Zr4N5 (P2_1/m, monoclinic)
functional: DFT (r2SCAN)
bulk modulus: 228 GPa

MgPtO2(OH)2 (C2/c, monoclinic)
functional: DFT (r2SCAN)
shear modulus: 41 GPa
Young's modulus: 108 GPa

Rb2Cu2ThS4 (C2/m, monoclinic)
functional: hybrid DFT (HSE06)
computed least direct gap: 2.11 eV
density: 4.92 g/cm³

antiperovskite Ni3InN, (210) face, spin-restricted
functional: r2SCAN+rVV10
surface energy: 1.89 J/m²

InRh3Te2S3 (P2_12_12_1, orthorhombic)
functional: r2SCAN+rVV10
shear modulus: 69 GPa
Young's modulus: 175 GPa

Li2Mg3Hg3SiS9 (Cm)
functional: DFT (r2SCAN)
bulk modulus: 48 GPa

chalcopyrite InGaP2
functional: r2SCAN+rVV10
volume: 22.6 Å³ per atom

ZrPt2 (Pnma), (013) surface
functional: the study of adsorption in HSE06+D4 (starting from r2SCAN's structures)
adsorption energy of H by HSE06+D4: -0.67 eV
adsorption energy of OH by HSE06+D4: -1.69 eV
adsorption energy of H less that of OH by HSE06+D4: 1.02 eV

ZrAu3 (Pmmn, orthorhombic)
functional: DFT (r2SCAN)
density: 15.51 g/cm³
energy above competing phases: -19 meV/atom
cohesive energy: 4.54 eV/atom
states at Fermi level: 0.49 per eV per atom

HfGe2 (Cmcm)
functional: linear response in r2SCAN
electron-phonon coupling λ in r2SCAN: 0.33

half-Heusler TaPtGa, (210) face
functional: DFT-PBEsol
work function: 4.45 eV

CrZr15O7N17 (P1, triclinic)
functional: DFT (r2SCAN)
density: 5.69 g/cm³
energy above competing phases: 59 meV/atom
cohesive energy: 6.95 eV/atom

germanium-III, (203) face
functional: DFT (r2SCAN)
surface energy: 0.85 J/m²
measured: Ge (Fd-3m): surface energy 1.06 J/m² ({111} implied)

BaSrO2 (P4/mmm, tetragonal)
functional: hybrid DFT (HSE06)
computed least direct gap: 3.61 eV
computed band gap with spin-orbit coupling: 3.47 eV

Mg4Zn7Al10 (P-3, trigonal), (0001) face
functional: the study of adsorption in HSE06+D4 (starting from r2SCAN's structures)
adsorption energy of Cl by HSE06+D4: -1.35 eV
adsorption energy of OH by HSE06+D4: -0.87 eV
adsorption energy of Cl less that of OH by HSE06+D4: -0.48 eV

Cu3Al (I4/mmm, tetragonal)
functional: DFT (r2SCAN)
magnetic moment: 0.00 μB per atom

LiTi2B6 (C2/m)
functional: DFT-PBEsol
formation energy: -0.73 eV per atom

MgZnO2 (P4/mmm, tetragonal), H_i defect
functional: a hydrogen-like model (on r2SCAN's band mass)
remark: a hydrogen-like estimate
defect's donor level, below the conduction-band bottom: 0.01 eV
defect's deepest level, from the nearer band edge: 0.01 eV

Ba5Sn2O9 (C2/m), (001) surface
functional: DFT (r2SCAN)
ionization energy: 3.41 eV

Mn2CrSbO6 (R3, rhombohedral), (0001) face
functional: r2SCAN+U
surface energy: 0.75 J/m²

Zr4BN (C2/m), (20-1) surface
functional: DFT (r2SCAN)
surface energy: 1.90 J/m²

Li12BiNb3O16 (R3m, rhombohedral)
functional: hybrid DFT (HSE06)
computed band gap: 4.23 eV

YTiSiH (P4/nmm)
functional: DFT (r2SCAN)
remark: the magnetic order is undecided
magnetic moment: 0.00 μB per atom

Al4O2(BO4)(BO3) (Cmc21)
functional: DFT (r2SCAN)
electronic permittivity by r2SCAN: 2.68

wurtzite magnesium telluride (P6_3mc, hexagonal)
functional: DFT (r2SCAN)
shear modulus: 13 GPa
Young's modulus: 35 GPa

Ga2ZrSe4 (P6_3/mmc, hexagonal)
functional: the study of doping limits (r2SCAN+rVV10, against HSE06's band edges)
n-type doping limit below the conduction-band bottom: -1.48 eV
p-type doping limit above the valence-band top: -0.58 eV

TlBiS2 (Fd-3m)
functional: DFT (r2SCAN)
density: 7.34 g/cm³
energy above competing phases: 19 meV/atom
cohesive energy: 3.04 eV/atom

Li2IrO3 (C2/c), (101) surface
functional: the study of adsorption in HSE06+D4 (starting from r2SCAN's structures)
adsorption energy of CO by HSE06+D4: -2.27 eV

LiCo2O4 spinel
functional: DFT (r2SCAN)
formation energy: -1.52 eV per atom

Gd2IrTe (P2_1/m, monoclinic)
functional: r2SCAN+rVV10
formation energy: -1.15 eV per atom

SrTh2N3F (R-3m, rhombohedral)
functional: r2SCAN+rVV10
magnetic moment: 0.00 μB per atom

NASICON-type NaMo2(PO4)3
functional: hybrid DFT (HSE06)
computed band gap: 1.86 eV